Tc2CuLaO6 (R32) | r2SCAN meta-GGA | maximum magnetic moment on an individual atom: 1.44 μB | magnetization: 0.00 T | magnetic energy difference ΔE = E_other − EFM (lowest-energy other order): -272 meV per magnetic atom
Fe2MgAs2 (P2_1/m) | r2SCAN meta-GGA | maximum magnetic moment on an individual atom: 2.85 μB | magnetization: 0.00 T | magnetic energy difference ΔE = E_other − EFM (lowest-energy other order): -105 meV per magnetic atom
OsCrBa2O6 (R3m) | r2SCAN meta-GGA | maximum magnetic moment on an individual atom: 2.21 μB | magnetization: 0.00 T
Cr4NiLiS8 (F-43m) | r2SCAN meta-GGA | maximum magnetic moment on an individual atom: 2.66 μB | magnetization: 0.43 T